Simulation summary

With DFT-PBE, we obtain for trigonal CoAg2Al3 in P3m1, no. 156 (uniaxially strained by -3% along [1-100]) (remark: doubtful) a strain energy of 3.420 meV/atom.

Calculations on tetragonal Ba2ZrTiO6 in P4/mmm, no. 123 (uniaxially strained by -2% along [110]) with PET-MAD-S 1.6 (machine-learned potential) yield a strain energy of 4.443 meV/atom and a tension-positive uniaxial stress of -5.215 GPa.

With MACE-MPA-0 (machine-learned potential), we obtain for Ni6AuCu2Sn3 in Immm (-2% biaxial strain in the (100) plane) a strain energy of 8.384 meV/atom and an average of the two in-plane principal stresses (tension taken as positive) of -5.090 GPa.

With DFT-PBE, we obtain for a 2D slab of SnSe2 (in-plane εxx = εyy = +3%) a strain energy of 16.84 meV/atom and a mean normal membrane stress (tension positive) of 1.912 N/m.

Calculations on monoclinic Rb2Cr2O7 in C2/c, no. 15 (uniaxially strained by +1.5% along [010]) with DFT (LDA) yield a strain energy of 0.248 meV/atom and a tension-positive uniaxial stress of 0.579 GPa.

With MACE-MPA-0+D3(BJ) (machine-learned potential), we obtain for In4AlN5 in C2/m (-2% biaxial strain in the (001) plane) a strain energy of 11.55 meV/atom and an average of the two in-plane principal stresses (tension taken as positive) of -8.082 GPa.

With PET-OMat-S (machine-learned potential), we obtain for orthorhombic Ag7In5 in Imm2, no. 44 (uniaxially strained by +1.6% along [100]) a strain energy of 0.525 meV/atom and a tension-positive uniaxial stress of 0.487 GPa.

With DFT (LDA), we obtain for 2H-WSe2 (+0.8% isotropic strain within the (0001) plane) a strain energy of 1.707 meV/atom and an average of the two in-plane principal stresses (tension taken as positive) of 1.924 GPa.